## tetragonal MnPtCu2 (I4/mmm), +4.5% uniaxial strain along [110], other dimensions held
r2SCAN meta-GGA results
lowest optical phonon at the zone centre (negative if imaginary): 132.8 cm⁻¹

## hexagonal TiGe (P63/mmc)
r2SCAN meta-GGA results
lowest optical phonon at the zone centre (negative if imaginary): 160.6 cm⁻¹

## cubic Ba6HfO8 (Fm-3m), at 2 GPa
r2SCAN meta-GGA results
lowest optical phonon at the zone centre (negative if imaginary): 27.08 cm⁻¹
mean electronic relative permittivity: 3.671
long-wavelength refractive index (mean over directions): 1.916
birefringence (extraordinary less ordinary index): 0.000

## tetragonal Cd4SnS5 (I4/mmm), at 1 GPa
r2SCAN meta-GGA results
lowest optical phonon at the zone centre (negative if imaginary): 42.23 cm⁻¹

## Sr2FeAgO6 (R-3)
CHGNet 0.3.0 (machine-learned potential) results
lowest optical phonon at the zone centre (negative if imaginary): 63.74 cm⁻¹

## monoclinic TlZnInI2Br4 (C2)
rev-vdW-DF2 results
lowest optical phonon at the zone centre (negative if imaginary): 26.11 cm⁻¹

## WNi4 (I4/m), +2% uniaxial strain along [100]
GGA-PBEsol results
lowest optical phonon at the zone centre (negative if imaginary): 178.6 cm⁻¹

## MnIrCo4 (F-43m)
SevenNet-l3i5 (machine-learned potential) results
lowest optical phonon at the zone centre (negative if imaginary): -32.77 cm⁻¹

## tetragonal YLuPAsO8 (I-4m2)
GGA-PBEsol results
lowest optical phonon at the zone centre (negative if imaginary): 97.79 cm⁻¹
mean electronic relative permittivity: 3.525
long-wavelength refractive index (mean over directions): 1.877
birefringence (extraordinary less ordinary index): 0.114

## tetragonal ordered AlP0.2As0.8 (I-4)
PET-OMAD-S (machine-learned potential) results
lowest optical phonon at the zone centre (negative if imaginary): 105.4 cm⁻¹
mean lattice thermal conductivity at 300 K: 39.26 W/(m K)
lattice thermal conductivity across the c axis at 300 K: 39.87 W/(m K)
lattice thermal conductivity along the c axis at 300 K: 38.03 W/(m K)
mean lattice thermal conductivity at 300 K with a single isotope of each element: 39.26 W/(m K)

## monoclinic BaMgB2O5 (C2), +1% biaxial strain in the (100) plane
r2SCAN meta-GGA results
lowest optical phonon at the zone centre (negative if imaginary): 106.1 cm⁻¹

## Y6C3Se2S (C2/m)
GGA-PBEsol results
lowest optical phonon at the zone centre (negative if imaginary): 125.3 cm⁻¹

## ZrTeS4 (P2/m)
r2SCAN+D3(BJ) results
lowest optical phonon at the zone centre (negative if imaginary): 32.75 cm⁻¹

## CdHfN2 (I-42d)
r2SCAN meta-GGA results
lowest optical phonon at the zone centre (negative if imaginary): 103.0 cm⁻¹
mean electronic relative permittivity: 6.196
long-wavelength refractive index (mean over directions): 2.489
birefringence (extraordinary less ordinary index): 0.029

## orthorhombic Pb3Ge2Si (Imm2)
GGA-PBEsol results
lowest optical phonon at the zone centre (negative if imaginary): 32.43 cm⁻¹

## cubic KTaF6 (Fm-3m)
DFT-LDA results
lowest optical phonon at the zone centre (negative if imaginary): -28.64 cm⁻¹